CrPuS3 in Pnma; r2SCAN; formation enthalpy -1.6 eV/atom
LaMg₉Rh₃ in #12; r2SCAN; formation enthalpy -0.3 eV/atom
MnGeTe₃ in #148; r²SCAN+rVV10; formation enthalpy -0.3 eV/atom
CaPdSi in #44; r2SCAN; formation enthalpy -0.8 eV/atom